Relaxed structures from a DFT study of In on Zn's site at the Zn core of the 30° Shockley partial in ZnSe (F-43m)

They can include metastable forms and reference structures, such as a clean host or a free molecule. Learned potentials proposed many of the starting structures, and made any amorphous part.

The defect in the dipole's cell (InSe288Zn287, charge +1), relaxed in r2SCAN:
576
Lattice="21.4935 -19.6491 0.9503 20.2659 19.6491 -1.1305 0 0 16.0278" pbc="T T T"
Se 11.008 9.371 -0.535
Zn 27.227 10.281 -0.523
Se 27.237 12.699 -0.485
Se 15.689 6.11 -0.378
Zn 24.934 6.993 -0.411
Se 17.987 9.384 -0.378
Se 24.935 9.422 -0.43
Zn 13.33 10.171 -0.437
Zn 20.297 10.212 -0.376
Se 13.357 12.65 -0.433
Se 20.314 12.663 -0.355
Zn 15.688 13.453 -0.363
Zn 22.629 13.504 -0.387
Zn 22.702 3.693 -0.267
Se 22.658 6.135 -0.35
Zn 17.995 6.927 -0.345
Se 22.666 15.949 -0.319
Zn 18.079 16.755 -0.272
Se 25.228 -0.442 -0.064
Zn 20.604 0.405 -0.081
Zn 27.48 0.382 -0.066
Zn 13.692 0.39 -0.032
Se 16.165 -3.69 0.147
Se 23.113 -3.691 0.098
Zn 18.45 -2.866 0.086
Zn 25.418 -2.908 0.128
Se 30.205 -3.637 0.241
Se 13.923 -6.959 0.328
Se 27.865 -6.955 0.253
Zn 30.188 -6.152 0.329
Zn 11.546 -2.86 0.288
Zn 9.292 -6.137 0.54
Se 9.273 -3.727 0.613
Zn 32.562 -2.947 0.574
Se 37.233 -3.727 0.659
Zn 4.724 -2.847 0.746
Se 32.786 -0.435 0.85
Se 39.692 -0.431 0.803
Se 4.806 -0.4 0.854
Zn 37.421 0.409 0.853
Zn 9.392 0.28 1.05
Zn 2.542 0.429 0.951
Se 37.586 2.858 1.056
Zn 5.125 3.674 1.192
Zn 33.16 3.806 1.203
Se 33.072 6.211 1.272
Zn 30.753 0.594 1.421
Se 9.817 2.76 1.366
Zn 7.52 6.889 1.4
Se 12.165 6.041 1.536
Zn 28.368 7.081 1.526
Se 28.405 9.483 1.473
Zn 26.082 13.522 1.534
Se 30.814 2.988 1.555
Zn 12.171 3.532 1.591
Se 26.118 6.165 1.59
Zn 14.476 6.879 1.613
Se 14.493 9.357 1.573
Se 21.464 9.397 1.626
Zn 16.81 10.179 1.623
Zn 23.764 10.239 1.583
Se 16.839 12.645 1.639
Se 23.773 12.675 1.608
Se 16.951 2.848 1.725
Se 23.873 2.849 1.75
Zn 19.24 3.669 1.748
Zn 26.105 3.745 1.728
Se 19.183 6.121 1.665
Zn 21.478 6.952 1.655
Zn 19.161 13.474 1.654
Se 19.211 15.931 1.723
Zn 21.54 16.777 1.698
Se 21.78 -0.425 1.939
Zn 17.144 0.398 1.918
Zn 24.052 0.402 1.929
Se 14.879 -0.427 1.973
Se 28.703 -0.425 1.958
Se 24.252 -16.767 2.104
Zn 19.651 -15.946 2.13
Se 19.628 -3.686 2.099
Zn 14.974 -2.867 2.139
Zn 21.924 -2.879 2.089
Se 19.704 -13.495 2.206
Se 26.661 -13.506 2.224
Zn 22.033 -12.674 2.188
Se 22.043 -10.217 2.211
Zn 17.423 -9.387 2.247
Zn 24.367 -9.416 2.228
Se 17.386 -6.948 2.228
Se 24.354 -6.95 2.194
Zn 26.674 -6.167 2.241
Zn 19.691 -6.134 2.181
Se 26.636 -3.685 2.153
Zn 28.959 -2.934 2.205
Zn 15.146 -12.634 2.291
Se 29.019 -10.267 2.319
Se 15.107 -10.209 2.326
Zn 12.754 -6.128 2.334
Se 12.705 -3.714 2.285
Zn 31.339 -9.457 2.404
Se 31.354 -6.962 2.353
Zn 10.466 -9.369 2.486
Se 10.448 -6.957 2.527
Zn 33.691 -6.197 2.515
Se 33.737 -3.709 2.582
Zn 8.134 -2.82 2.627
Se 5.828 -3.704 2.733
Zn 36.094 -2.915 2.666
Se 36.24 -0.444 2.842
Zn 40.862 0.416 2.817
Se 1.379 -0.414 2.945
Zn 6.016 0.37 2.864
Zn 34.004 0.45 2.885
Se 8.225 -0.463 2.978
Zn 36.501 3.718 3.076
Se 6.264 2.841 3.195
Se 34.167 2.88 3.192
Zn 31.92 7.04 3.299
Zn 8.664 3.5 3.382
Se 8.672 6.03 3.407
Zn 29.522 3.848 3.546
Se 29.594 6.242 3.456
Zn 10.987 6.868 3.517
Se 11.004 9.362 3.469
Zn 27.228 10.282 3.497
Se 27.236 12.7 3.523
Se 13.432 2.798 3.633
Se 15.686 6.103 3.626
Zn 24.938 6.989 3.61
Se 17.986 9.381 3.629
Se 24.935 9.42 3.579
Zn 13.326 10.167 3.567
Zn 20.296 10.211 3.632
Se 13.355 12.648 3.572
Zn 15.686 13.452 3.643
Zn 22.629 13.503 3.621
Se 27.324 2.883 3.683
Zn 15.722 3.637 3.703
Se 22.658 6.132 3.66
Zn 17.992 6.922 3.661
Se 20.314 12.662 3.652
Se 22.666 15.948 3.69
Zn 18.078 16.755 3.734
Se 20.429 2.851 3.766
Zn 22.702 3.689 3.751
Se 11.442 -0.51 3.857
Se 18.323 -0.42 3.94
Se 25.244 -0.431 3.945
Zn 20.599 0.403 3.928
Zn 27.481 0.453 3.944
Zn 13.65 0.325 3.98
Se 20.771 -16.779 4.125
Zn 23.112 -15.95 4.11
Se 23.119 -3.687 4.105
Zn 18.443 -2.867 4.093
Zn 25.424 -2.896 4.137
Se 23.173 -13.491 4.188
Zn 18.577 -12.662 4.218
Zn 25.509 -12.688 4.221
Se 18.57 -10.218 4.245
Se 25.529 -10.219 4.237
Zn 20.888 -9.402 4.215
Se 20.863 -6.949 4.187
Zn 16.215 -6.123 4.232
Zn 23.175 -6.148 4.19
Se 16.155 -3.687 4.151
Se 30.205 -3.635 4.249
Se 16.251 -13.493 4.283
Zn 13.951 -9.383 4.339
Zn 27.861 -9.434 4.304
Se 13.916 -6.959 4.331
Se 27.864 -6.948 4.259
Zn 30.188 -6.147 4.338
Zn 11.563 -2.84 4.327
Se 11.63 -10.196 4.466
Zn 9.288 -6.122 4.553
Se 9.272 -3.719 4.611
Zn 32.558 -2.93 4.582
Se 37.232 -3.728 4.666
Zn 4.724 -2.848 4.758
Se 39.692 -0.432 4.808
Se 4.806 -0.401 4.876
Se 32.766 -0.424 4.857
Zn 37.42 0.409 4.86
Zn 2.543 0.427 4.962
Se 37.59 2.858 5.065
Zn 5.114 3.678 5.184
Zn 33.095 3.802 5.212
Se 33.07 6.212 5.276
Zn 30.744 0.659 5.419
Se 9.897 2.767 5.438
Zn 7.514 6.904 5.376
Se 30.765 3.029 5.474
Se 12.183 6.086 5.542
Zn 28.401 7.047 5.478
Se 28.407 9.461 5.476
Zn 26.089 13.528 5.541
Zn 12.204 3.603 5.588
Se 26.129 6.162 5.597
Zn 14.497 6.898 5.617
Se 14.499 9.371 5.58
Se 21.465 9.398 5.633
Zn 16.816 10.186 5.629
Zn 23.767 10.242 5.59
Se 16.841 12.649 5.646
Se 23.778 12.68 5.615
Se 16.946 2.848 5.729
Zn 26.142 3.732 5.686
Se 19.181 6.122 5.672
Zn 21.478 6.952 5.662
Zn 19.163 13.476 5.66
Se 19.21 15.932 5.729
Zn 21.537 16.779 5.705
Zn 10.272 0.28 5.765
Se 23.892 2.855 5.754
Zn 19.236 3.67 5.754
Se 21.785 -0.423 5.944
Zn 17.144 0.401 5.931
Zn 24.057 0.41 5.93
Se 14.881 -0.431 5.99
Se 28.711 -0.412 5.957
Se 24.247 -16.767 6.111
Zn 19.653 -15.945 6.138
Se 19.629 -3.684 6.103
Zn 21.926 -2.875 6.095
Se 19.705 -13.495 6.213
Se 26.657 -13.502 6.225
Zn 22.034 -12.674 6.196
Se 22.044 -10.217 6.218
Zn 24.368 -9.414 6.237
Se 17.385 -6.948 6.232
Se 24.356 -6.948 6.202
Zn 19.691 -6.133 6.187
Se 26.64 -3.681 6.161
Zn 14.983 -2.868 6.157
Zn 28.96 -2.911 6.209
Zn 15.133 -12.635 6.297
Se 29.018 -10.258 6.317
Se 15.106 -10.209 6.331
Zn 17.421 -9.387 6.253
Zn 26.676 -6.162 6.251
Zn 12.755 -6.145 6.348
Se 12.716 -3.73 6.303
Zn 31.341 -9.458 6.409
Se 31.355 -6.962 6.359
Zn 10.46 -9.38 6.488
Se 10.447 -6.966 6.53
Zn 33.691 -6.194 6.521
Se 33.736 -3.707 6.586
Zn 8.165 -2.852 6.646
Se 5.843 -3.693 6.742
Zn 36.092 -2.912 6.672
Se 36.235 -0.441 6.847
Zn 40.858 0.417 6.823
Se 8.214 -0.435 6.905
Zn 5.983 0.445 6.872
Zn 33.997 0.455 6.882
Se 1.373 -0.414 6.952
Zn 36.488 3.718 7.077
Se 6.276 2.885 7.192
Se 34.158 2.884 7.187
Zn 31.913 7.036 7.296
Zn 8.673 3.619 7.37
Se 8.666 6.101 7.401
Zn 29.545 3.835 7.478
Se 29.592 6.239 7.455
Zn 11 6.879 7.532
Se 11.008 9.372 7.479
Zn 27.234 10.274 7.491
Se 27.237 12.695 7.529
Se 13.442 2.828 7.639
Se 15.688 6.11 7.636
Zn 24.946 6.986 7.603
Se 17.987 9.384 7.636
Se 24.937 9.419 7.584
Zn 13.33 10.172 7.576
Zn 20.297 10.212 7.638
Se 13.358 12.651 7.578
Zn 15.688 13.454 7.65
Zn 22.629 13.505 7.627
Se 27.333 2.889 7.681
Zn 15.741 3.648 7.716
Zn 22.71 3.69 7.747
Se 22.662 6.134 7.665
Zn 17.995 6.927 7.669
Se 20.314 12.663 7.659
Se 22.666 15.949 7.695
Zn 18.079 16.755 7.741
Se 20.433 2.853 7.769
Se 11.451 -0.464 7.936
Se 18.331 -0.42 7.946
Se 25.247 -0.427 7.949
Zn 20.605 0.407 7.932
Zn 27.485 0.462 7.932
Zn 13.692 0.389 7.982
Se 20.774 -16.778 8.133
Zn 23.114 -15.948 8.12
Se 23.12 -3.684 8.111
Zn 18.449 -2.867 8.1
Zn 25.425 -2.889 8.141
Se 23.177 -13.49 8.196
Zn 18.574 -12.662 8.223
Zn 25.515 -12.691 8.231
Se 25.531 -10.221 8.245
Zn 20.887 -9.4 8.221
Se 20.863 -6.947 8.193
Zn 16.218 -6.128 8.239
Zn 23.174 -6.145 8.196
Se 16.164 -3.692 8.161
Se 16.25 -13.492 8.286
Se 18.569 -10.217 8.251
Zn 13.949 -9.389 8.346
Zn 27.865 -9.442 8.315
Se 13.921 -6.966 8.342
Se 27.866 -6.953 8.266
Zn 30.187 -6.145 8.343
Se 30.204 -3.633 8.252
Zn 11.546 -2.861 8.302
Se 11.629 -10.197 8.472
Zn 9.291 -6.139 8.554
Se 9.273 -3.728 8.627
Zn 32.557 -2.93 8.586
Se 37.233 -3.726 8.671
Zn 4.724 -2.846 8.761
Se 39.691 -0.431 8.816
Se 4.806 -0.4 8.867
Se 32.767 -0.424 8.861
Zn 37.42 0.409 8.863
Zn 2.543 0.429 8.964
Zn 9.392 0.28 9.064
Se 37.59 2.859 9.064
Zn 5.126 3.674 9.206
Zn 33.094 3.802 9.204
Se 33.071 6.212 9.277
Zn 30.742 0.659 9.412
Se 9.817 2.76 9.38
Se 30.763 3.028 9.449
Zn 7.52 6.89 9.414
Zn 28.402 7.049 9.459
Se 28.408 9.463 9.481
Zn 26.082 13.522 9.544
Zn 12.171 3.532 9.604
Se 12.165 6.042 9.55
Se 26.13 6.165 9.602
Zn 14.476 6.879 9.627
Se 14.493 9.357 9.587
Se 21.465 9.398 9.639
Zn 16.81 10.179 9.637
Zn 23.766 10.239 9.592
Se 23.773 12.675 9.621
Se 16.95 2.848 9.738
Zn 26.142 3.734 9.664
Se 19.183 6.122 9.678
Zn 21.479 6.952 9.664
Se 16.839 12.645 9.653
Zn 19.161 13.475 9.668
Se 19.211 15.931 9.736
Zn 21.54 16.778 9.712
Se 23.893 2.857 9.758
Zn 19.239 3.67 9.757
Zn 17.144 0.399 9.931
Zn 24.057 0.412 9.93
Se 14.879 -0.427 9.987
Se 21.785 -0.421 9.952
Se 28.711 -0.412 9.959
Se 24.253 -16.766 10.119
Zn 19.653 -15.945 10.142
Se 19.631 -3.684 10.113
Zn 21.927 -2.874 10.101
Se 19.706 -13.494 10.218
Se 26.661 -13.505 10.238
Zn 22.033 -12.673 10.201
Se 22.044 -10.216 10.224
Zn 24.367 -9.413 10.242
Se 17.387 -6.947 10.242
Se 24.356 -6.946 10.208
Zn 19.692 -6.132 10.194
Se 26.641 -3.679 10.165
Zn 14.974 -2.868 10.152
Zn 28.962 -2.91 10.212
Zn 15.134 -12.636 10.3
Se 29.019 -10.266 10.332
Se 15.108 -10.209 10.338
Zn 17.422 -9.386 10.26
Zn 26.676 -6.16 10.254
Zn 12.752 -6.13 10.346
Se 12.705 -3.715 10.299
Zn 31.339 -9.456 10.417
Se 31.354 -6.96 10.365
Zn 10.461 -9.375 10.489
Se 10.448 -6.96 10.54
Zn 33.691 -6.197 10.526
Se 33.739 -3.71 10.588
Zn 8.134 -2.819 10.64
Se 5.828 -3.704 10.747
Zn 36.094 -2.914 10.677
Zn 40.862 0.417 10.829
Se 36.239 -0.442 10.853
Zn 6.016 0.37 10.878
Zn 34.001 0.449 10.875
Se 8.225 -0.462 10.992
Se 1.379 -0.414 10.959
Zn 36.501 3.718 11.077
Se 6.264 2.841 11.209
Se 34.168 2.88 11.177
Zn 31.921 7.043 11.287
Zn 8.664 3.501 11.396
Zn 29.525 3.848 11.409
Se 8.672 6.03 11.421
Se 29.595 6.244 11.452
Zn 10.987 6.868 11.531
Se 11.004 9.362 11.482
Zn 27.23 10.283 11.487
Se 27.237 12.7 11.534
Se 13.432 2.798 11.647
Se 15.686 6.103 11.64
Zn 24.94 6.991 11.598
Se 17.986 9.382 11.643
Se 24.936 9.422 11.59
Zn 13.326 10.167 11.581
Zn 20.296 10.211 11.644
Se 13.356 12.647 11.584
Zn 22.629 13.504 11.634
Se 27.331 2.888 11.679
Zn 15.722 3.638 11.716
Zn 22.699 3.692 11.741
Se 22.66 6.135 11.672
Zn 17.992 6.923 11.673
Se 20.314 12.663 11.666
Zn 15.686 13.452 11.656
Se 22.666 15.948 11.704
Zn 18.078 16.755 11.747
Se 20.428 2.852 11.775
Se 11.442 -0.509 11.87
Zn 20.599 0.404 11.937
Zn 27.481 0.457 11.924
Se 18.323 -0.419 11.953
Se 25.245 -0.429 11.954
Zn 13.65 0.325 11.993
Se 20.772 -16.778 12.138
Zn 23.112 -15.949 12.124
Se 23.121 -3.685 12.118
Zn 18.443 -2.866 12.105
Zn 25.426 -2.894 12.146
Se 23.174 -13.49 12.202
Zn 18.578 -12.662 12.229
Zn 25.51 -12.688 12.235
Zn 20.889 -9.401 12.228
Se 20.864 -6.948 12.2
Zn 16.216 -6.123 12.245
Zn 23.176 -6.147 12.203
Se 16.156 -3.686 12.164
Se 16.253 -13.493 12.29
Se 18.571 -10.217 12.258
Se 25.529 -10.218 12.25
Zn 13.951 -9.382 12.348
Zn 27.861 -9.433 12.318
Se 13.917 -6.958 12.344
Se 27.865 -6.947 12.272
Zn 30.188 -6.146 12.35
Se 30.206 -3.633 12.259
Zn 11.564 -2.84 12.339
Se 11.63 -10.194 12.476
Zn 9.288 -6.122 12.562
Se 9.272 -3.718 12.624
Zn 32.564 -2.948 12.592
Se 37.233 -3.728 12.678
Zn 4.724 -2.848 12.771
Se 39.692 -0.431 12.821
Se 4.805 -0.401 12.89
Se 32.79 -0.439 12.867
Zn 37.42 0.409 12.869
Zn 2.542 0.427 12.976
Se 37.587 2.859 13.073
Zn 5.114 3.678 13.198
Zn 33.168 3.812 13.203
Se 33.076 6.215 13.276
Zn 30.751 0.59 13.416
Se 30.812 2.983 13.359
Zn 7.514 6.903 13.389
Zn 28.375 7.08 13.414
Se 9.897 2.767 13.452
Se 28.406 9.482 13.484
Zn 12.204 3.603 13.602
Zn 26.096 3.75 13.615
Se 12.184 6.086 13.556
Se 26.125 6.171 13.608
Zn 14.497 6.898 13.631
Se 14.499 9.371 13.594
Se 21.466 9.399 13.646
Zn 16.816 10.186 13.643
Zn 23.766 10.243 13.599
Se 23.778 12.681 13.628
Zn 26.089 13.528 13.551
Se 16.946 2.849 13.743
Se 19.181 6.123 13.685
Zn 21.476 6.954 13.671
Se 16.841 12.65 13.66
Zn 19.162 13.476 13.674
Se 19.209 15.933 13.743
Zn 21.537 16.779 13.719
Zn 10.272 0.28 13.779
Se 23.871 2.851 13.76
Zn 19.236 3.67 13.765
Zn 17.144 0.401 13.943
Zn 24.053 0.403 13.933
Se 14.882 -0.429 14.004
Se 21.781 -0.424 13.957
Se 28.7 -0.419 13.965
Se 24.246 -16.767 14.126
Se 19.628 -3.685 14.117
Zn 21.924 -2.877 14.106
Zn 19.653 -15.945 14.15
Se 19.705 -13.495 14.226
Se 26.657 -13.502 14.239
Zn 22.034 -12.674 14.21
Se 22.044 -10.217 14.232
Se 17.386 -6.947 14.246
Se 24.356 -6.949 14.216
Zn 19.691 -6.133 14.2
Se 26.639 -3.683 14.174
Zn 14.983 -2.867 14.17
Zn 28.962 -2.928 14.223
Zn 15.149 -12.63 14.304
Se 29.018 -10.258 14.33
Se 15.107 -10.206 14.343
Zn 17.424 -9.385 14.266
Zn 24.368 -9.416 14.25
Zn 26.676 -6.166 14.264
Se 12.717 -3.727 14.316
Zn 31.341 -9.46 14.422
Se 31.355 -6.963 14.372
Zn 12.757 -6.142 14.359
Zn 10.467 -9.372 14.489
Se 10.449 -6.96 14.543
Zn 33.693 -6.201 14.535
Se 33.74 -3.713 14.6
Zn 8.165 -2.851 14.659
Zn 36.096 -2.916 14.686
Se 5.843 -3.693 14.755
Zn 40.857 0.418 14.837
Se 8.214 -0.435 14.919
Se 36.243 -0.444 14.862
Zn 5.982 0.445 14.886
Zn 34.006 0.444 14.892
Se 1.372 -0.413 14.966
Zn 36.504 3.719 15.09
Se 6.275 2.885 15.206
Se 34.162 2.878 15.198
Zn 31.993 7.069 15.303
Zn 8.673 3.619 15.383
Se 8.666 6.101 15.415
In 29.548 3.832 15.481
Se 29.593 6.382 15.469
Zn 11 6.879 15.546
Se 13.443 2.829 15.653
Se 27.199 2.833 15.692
Zn 15.742 3.648 15.73
Se 20.43 2.852 15.783
Se 11.451 -0.463 15.95
Se 18.33 -0.42 15.96
Se 20.771 -16.778 16.147
Zn 23.112 -15.949 16.135
Se 23.175 -13.491 16.21
Zn 18.577 -12.662 16.237
Zn 25.514 -12.692 16.245
Zn 20.887 -9.403 16.235
Se 20.86 -6.95 16.207
Zn 23.172 -6.152 16.21
Se 16.249 -13.492 16.3
Se 18.568 -10.218 16.265
Se 25.531 -10.222 16.259
Zn 27.864 -9.445 16.329
Zn 16.222 -6.126 16.253
Zn 13.962 -9.379 16.359
Se 11.634 -10.177 16.485
